Calculated properties

| compound | space group | system | method | remark | result |
|---|---|---|---|---|---|
| HfMoAs | P6̄2m, No. 189 | - | r²SCAN | - | V/N 16.8 Å^3/atom |
| LiSbS | P2₁/m, No. 11 | - | N12 | - | formation energy from the elements -0.66 eV atom⁻¹ |
| CdZn2SSe2 | I-4m2 | (100) surface, 8.0 Å film | HISS | - | ionization energy 6.55 eV |
| KCaSbI₆ | P312, No. 149 | (112̄0) slab, 3.9 Å film | HSE | - | surface energy σ 0.14 J/m² |
| HfTaSe₂Te₂ | P2/m, No. 10 | atomically thin sheet, 3 layers | HSEsol | doubtful | work function φ 4.71 eV |
| Fe₃Co₄ | I4/mmm, No. 139 | (101) slab, 8.3 Å film | GGA-PBEsol | - | net magnetization 2.19 μB/atom |
| Bi₂SSe₂ | Pnma, No. 62 | (010) slab, 4.1 Å film | HSE | - | calculated minimum direct band gap 2.312 eV |
| iron(III) fluoride | I4₁/amd, No. 141 | Zn dopant on a Fe site, 1 in 8 | LDA | doubtful: it includes the strain energy of another functional's geometry | substitution energy E_sub 0.95 eV |